When Pb₃Sn₂Se₂Te₃ (C2/m) is calculated with GGA-PBEsol, the formation energy from the elements is -0.39 eV per atom.

We ran HSE on Mg3Y3Au2Cu (P-62m) (remark: doubtful: it includes the strain energy of another functional's geometry) and found that its formation energy from the elements is -0.56 eV per atom.

When NaAg2Bi3ZrS8 (C2/m) is calculated with r²SCAN, the formation energy from the elements is -0.76 eV per atom.

We ran BEEF-vdW on V₄ZnAlC₂ (P-6m2) (remark: doubtful: it includes the strain energy of another functional's geometry) and found that its formation energy from the elements is -0.45 eV per atom.

We ran GGA-PBEsol on Cs2CdPbO4 (P2/m) and found that its formation energy from the elements is -1.15 eV per atom.

We ran DFT-LDA on MoRu6Al5 (Immm) (remark: doubtful: it includes the strain energy of another functional's geometry) and found that its formation energy from the elements is -0.58 eV per atom.

When BaSr₂Si₃O₉ (R3m) is calculated with r²SCAN, the formation energy from the elements is -3.06 eV per atom.

We ran r²SCAN on ZrAuCu₂Ni₂ (Imm2) and found that its formation energy from the elements is -0.36 eV per atom.